First-principles data

Cu2InAlTe4 (I-42m), (100) surface, 9.1 Å film
functional: HISS
EA: 3.77 eV

tetragonal HfTiInAl (P4mm), hafnium-site niobium (Nb_Hf), 1 in 8
functional: HSE
ΔE_sub: -0.05 eV

(001) tetragonal K2MgH4 surface (I4/mmm), 6.7 Å film
functional: BEEF-vdW
ionisation energy: 3.86 eV

KTaO3 (Pm-3m), Li substituting for Ta, 1 in 8
functional: r²SCAN
lattice parameter a: 4.007 Å
avg. dopant–NN distance (6 neighbors): 2.085 Å
relative variation of the volume per atom: 1.236 %

trigonal Na2RhF6 (P-31m), neutral interstitial hydrogen atom (H_i), 27-atom cell, from the pure elements
functional: LDA
remark: doubtful: it includes the strain energy of another functional's geometry
defect formation enthalpy ΔHf: -1.66 eV

tetragonal Ta2NbIr (P42/mmc), neutral tantalum on the iridium site (Ta_Ir), 32-atom cell
functional: SOGGA
electronic density of states near the Fermi level (within about 0.4 eV): 0.655 states/eV per atom

tetragonal VFe4S4 (I4/m)
functional: PBEsol+DMFT
max. long-lived d moment (PM state): 0.849 Bohr magnetons
instantaneous d-shell moment (maximum over sites): 1.916 Bohr magnetons
effective mass enhancement: 2.214

tetragonal HfTa2N (P4/nmm), hafnium-site molybdenum (Mo_Hf), 1 in 8
functional: BEEF-vdW
remark: doubtful: it includes the strain energy of another functional's geometry
ΔE_sub: 2.41 eV

Co2Cu5Al (R-3m)
functional: GGA-PBEsol
elastic constant C13: 94.88 GPa
elastic constant C33: 302.4 GPa
elastic constant C44: 59.64 GPa
maximum local spin moment: 1.573 Bohr magnetons
ν (Hill average): 0.317

triclinic Sc5SbTe5 (P-1), neutral antimony on the tellurium site (Sb_Te) (site 2 of 3), 33-atom cell
functional: r²SCAN
electronic density of states near the Fermi level (within about 0.4 eV): 0.401 states/eV per atom

Cs2In2As2S, (110) surface slab, about 12 Å thick (on the ordered crystal's own axes), with Rb for the outermost Cs
functional: GGA-PBEsol
EA: 2.58 eV

monoclinic Co3GaAl2In (C2/m)
functional: r²SCAN
ρ: 7.117 g/cm3
mean NN distance: 2.454 Å
lattice parameter a: 5.794 Å
b lattice parameter: 8.278 Å
c: 4.884 Å
lattice angle β of the conventional cell: 124.2 °

hexagonal Mg15Sb (P-6m2), magnesium-site silver (Ag_Mg) (site 2 of 5), 1 in 45
functional: optB88-vdW
electronic density of states near the Fermi level (within about 0.4 eV): 0.398 states/eV per atom

post-perovskite magnesium metasilicate, magnesium-site iridium (Ir_Mg), 1 in 6
functional: r²SCAN0
calculated max. energy gap near EF: 4.468 eV
calculated highest occupied to lowest unoccupied eigenvalue gap: 4.468 eV
cell spin magnetic moment: 1 Bohr magnetons
maximum local spin moment: 0.776 Bohr magnetons
experimental value: undoped MgSiO3 (enstatite, Pbca): band gap 8.8 eV (300 K, normal-incidence specular reflectance)

monoclinic Rb2CaZn2Se4 (C2/m)
functional: HSE
lattice parameter a: 16.02 Å
b lattice parameter: 4.177 Å
c: 8.150 Å
ρ: 4.242 g/cm3
mean NN distance: 2.738 Å
lattice angle β of the conventional cell: 109.2 °

NaH (Fm-3m), (001) surface, 9.6 Å film
functional: LDA
EA: 1.17 eV

orthorhombic MgHgSe2 (Pmn21), selenium-site chlorine (Cl_Se) (next to 1 Hg and 3 Mg), 1 in 16
functional: r²SCAN+SOC
remark: doubtful: it includes the strain energy of another functional's geometry
ΔE_sub: -0.03 eV

Pt (platinum), (10-10) surface slab, about 10 Å thick, with Ir for the outermost Pt
functional: r²SCAN
remark: doubtful
electronic density of states near the Fermi level (within about 0.2 eV): 1.317 states/eV per atom

orthorhombic Ba3HfTi2O9 (Amm2), oxygen-site nitrogen (N_O) (next to 2 Ti), 11.1% N
functional: r²SCAN
remark: doubtful: the run may have ended in a false, metastable or unconverged electronic or spin state
calculated max. energy gap near EF: 1.398 eV
calculated highest occupied to lowest unoccupied eigenvalue gap: 0.000 eV

(010) monoclinic Cs2CdAsH surface (P21/m), 6.7 Å film
functional: HSE
surface energy γ: 0.29 J/m²

orthorhombic PbO2 (lead(IV) oxide) (Pnma), (001)-oriented surface, 11.3 Å film
functional: LDA
ionisation energy: 7.91 eV

(010) monoclinic CsRbIn2O2 surface (Cm), 5.3 Å film
functional: HSE
remark: doubtful: the cells may differ in a second way, such as a distortion that only some of them made, so their differences needn't come from the stated change
surface energy γ: 0.23 J/m²

monoclinic TiS3 (titanium trisulfide) (P21/m), titanium-site cobalt (Co_Ti), 25% Co
functional: rVV10
cell spin magnetic moment: 1 Bohr magnetons
maximum local spin moment: 0.591 Bohr magnetons

monoclinic Zr2TiS6 (C2/m), 2D form, 1 layer
functional: r²SCAN
remark: doubtful: it includes the strain energy of another functional's geometry
heat of formation: -1.67 eV/atom